First-principles data

Task: estimate the SOGGA result for orthorhombic Y2TaCo2 (Immm).
Answer: average DOS within approximately ±0.2 eV of the Fermi level 0.910 states/eV per atom

Task: estimate the r2SCAN+D3(BJ)-ATM result for hexagonal V4ZnC2As (P-6m2) (uniaxial [11-20] strain of +1.5%).
Answer: average DOS within approximately ±0.2 eV of the Fermi level 0.511 states/eV per atom, total energy per atom referenced to zero strain 2.351 meV per atom and uniaxial normal stress (compression negative) 4.145 GPa

Q: What does WC give for tetragonal YFeIn5 (P4/mmm) (remark: not the ground state)?
A: The average DOS within approximately ±0.2 eV of the Fermi level is 0.739 states/eV per atom, the near-E_F spin polarization is -46.31 % and the maximum spin magnetic moment on a single atom is 1.606 μ_B.

Q: What does DFT (LDA) give for tetragonal Sc4RuCo (P4/mmm) (+1.5% (001) biaxial strain)?
A: The average DOS within approximately ±0.2 eV of the Fermi level is 0.896 states/eV per atom, the maximum spin magnetic moment on a single atom is 0.000 μ_B and the near-E_F spin polarization is -4.62 %.

Q: What does DFT (r2SCAN) give for orthorhombic Hf2Pt3Cu3 (Pmmm) (at 1.5 GPa)?
A: The average DOS within approximately ±0.2 eV of the Fermi level is 0.648 states/eV per atom.

Q: What does LAK give for tetragonal Ti3Sb4 (I4/mmm)?
A: The average DOS within approximately ±0.2 eV of the Fermi level is 0.646 states/eV per atom.

Q: What does MGGAC give for ZrAuCuIn (F-43m)?
A: The average DOS within approximately ±0.2 eV of the Fermi level is 0.362 states/eV per atom.

Task: estimate the DFT (r2SCAN) result for tetragonal BaPd3Ge (I4mm).
Answer: average DOS within approximately ±0.2 eV of the Fermi level 0.303 states/eV per atom